{"formula": "amorphous indium gallium zinc oxide with an atomic ratio of In:Ga:Zn = 2:1:1", "case": "O atom (bonded to 2 In, 1 Ga and 1 Zn at 1.86 to 2.45 Å), quenched sample no. 6, free of defects", "xc": "r²SCAN", "remark": "such values missed their lab check; a learned potential made the glass; the sign means little, as η is near 1", "C_Q (e²qQ/h) of ¹⁷O [MHz]": -3.15, "quadrupolar asymmetry": 0.95}
{"formula": "InGaZnO4 in a low-density amorphous state at 4.75 g/cm³", "case": "In atom (neighbours O at 2.04, 2.13, 2.18, 2.29 and 2.34 Å; H at 1.97 Å; nearest metal Ga at 3.04 Å; 1.97 Å from the defect) at an O vacancy holding one H (charge 0; as H on metal; the missing O was bonded to 2 In and 1 Zn; nearest metals Zn at 1.7 Å, In at 2.3 Å, In at 2.4 Å, Ga at 3.2 Å and Ga at 3.7 Å)", "xc": "LAK on r2SCAN geometries", "remark": "not checked against measurements; a learned potential made the glass; the isotropic part lacks core polarization; this form is never the stable one in HSE06", "isotropic ¹¹⁵In HFCC [MHz]": 282, "principal value of A(¹¹⁵In) with the smallest magnitude [MHz]": 266, "second-strongest principal hyperfine coupling to the indium-115 nucleus [MHz]": 268, "A_max(¹¹⁵In) (hyperfine principal value of largest magnitude) [MHz]": 313}
{"formula": "second transition state in the aqueous cleavage of the Si-Si bond of SiH2(SiH3)-SiH3 (a cluster model of silicon) by water (helped by NH3)", "case": "3 further explicit waters, etchant at 1 mol/L, associative path; at this point: Si-Si breaks", "xc": "B3LYP-D4/C-PCM", "d(Si–Si) for the bond to the leaving group [Å]": 2.850, "imaginary-mode frequency νi (magnitude) [cm-1]": 111}
{"formula": "aqueous Si(OSiH3)(NH2)2-NHSiH3 + HF + H3O⁺ reaction (Si–N cleavage, silicon oxynitride cluster model)", "case": "associative route in 1 M pre-associated etchant with 3 extra explicit solvent waters, an alternative to the lowest-lying route located", "xc": "LC-ωPBE-D3(BJ)/SMD//B3LYP-D4", "remark": "this method missed its lab check; ωB97M-V's Si-N barriers are far below those from measured etch rates", "maximum Gibbs energy rise from the reactants or any minimum to a later transition state at 25 °C [kJ/mol]": 30.2}
{"formula": "C", "sg": "Fd-3m", "case": "in shear on (110) along [1-10], other stresses relaxed", "xc": "r²SCAN", "elastic strain energy per atom at a shear strain of 40.2% [meV/atom]": 1277.9, "elastic strain energy per atom at a shear strain of 42% [meV/atom]": 1371.0, "elastic strain energy per atom at a shear strain of 45.5% [meV/atom]": 1553.5}
{"formula": "monoclinic ZrO2", "sg": "No. 14", "case": "F_O center, energetically preferred configuration in each charge state", "xc": "DD-r2SCAN", "remark": "not checked against measurements", "V_rel (q = 0) [Å^3]": 2.9}
{"formula": "bixbyite In2O3", "sg": "Ia-3", "case": "interstitial O, net spin 0 μB at charge +2 and 1 μB at charge +1, in a metastable form at charge +2", "xc": "r²SCAN", "remark": "one vibration describes it poorly; one charge would lose its carrier to a band; the host also self-traps holes; such barriers missed their lab check, and real ones can be far lower", "classical hole capture barrier at charge +1 from the configuration coordinate diagram [eV]": 0.83}
{"formula": "ZrO2 (polar orthorhombic Pca2₁) doped with Ba on 6.25% of the cation sublattice and charge-balanced by vacancies on 3.12% of O sites", "case": "unstressed, one Zr30Ba2O62 SQS, uniform polarization inversion, SA-type oxygen displacement across the cation planes, Pbcm structure on the path", "xc": "r2SCAN+rVV10", "mean anion travel with respect to the cation sublattice [Å]": 0.655, "Z* of an anion averaged over its travel [e]": -2.03}
{"formula": "amorphous Si3N4 with 4.3 NH2 and 4.3 NH per nm² versus amorphous SiO2 with 4.1 OH per nm²", "case": "initial uptake of tricarbonyl(trimethylenemethane)ruthenium after the inhibitor (dimethylamino)trimethylsilane (100 Pa; a full layer wherever it stays), precursor at 10 Pa", "xc": "transition-state theory on rev-vdW-DF2//r2SCAN+rVV10 (no better than guessing on published processes)", "remark": "this method missed its lab check on sticking probabilities; first steps on ideal surfaces, not a film's selectivity; one patch of a glass that a learned potential made; the limits are for a further step that takes 1 s or no time; the reference surface relaxed to a lower form; the slab has a lower form; this approach missed its lab check on selectivity; uptake on SiO2 is rough", "lower bound on log10 of the Si3N4:SiO2 uptake-rate ratio at 150 °C": 21.5, "lower bound on log10 of the Si3N4:SiO2 uptake-rate ratio at 250 °C": 16.3, "upper bound of the log10 uptake-rate ratio of Si3N4 to SiO2 at 150 °C": 31.9, "upper bound of the log10 uptake-rate ratio of Si3N4 to SiO2 at 250 °C": 27.3}
{"formula": "InMe2(OiPr) adsorbed on hydroxylated α-Al2O3(0001), with 15.3 bridging OH per nm²", "case": "molecularly adsorbed at 0.73 per nm²", "xc": "RPBE-D3//r2SCAN+rVV10", "remark": "not checked against measurements; counts from the monomer, though the vapour can be largely dimers", "E_ads (negative for stable adsorption) [eV]": -1.76}
{"formula": "gaseous SO2Cl", "case": "name: chlorodioxosulfur", "xc": "binary-encounter-Bethe (BEB) theory on Hartree-Fock orbitals with an ωB97M-V threshold", "remark": "not checked against measurements", "total EI cross section (12 eV) [Å²]": 0.0398, "total EI cross section (15 eV) [Å²]": 0.336, "total EI cross section (20 eV) [Å²]": 1.64, "total EI cross section (30 eV) [Å²]": 4.13, "total EI cross section (50 eV) [Å²]": 6.58, "total EI cross section (70 eV) [Å²]": 7.39}
{"formula": "boron–copper neutral-atom pair in isolation", "case": "for the lowest-energy unrestricted determinant found", "xc": "scalar-relativistic ωB97M-V", "remark": "unlike r2SCAN's", "net number of unpaired electrons at 1.3 Å": 0.00, "net number of unpaired electrons at 1.4 Å": 0.00}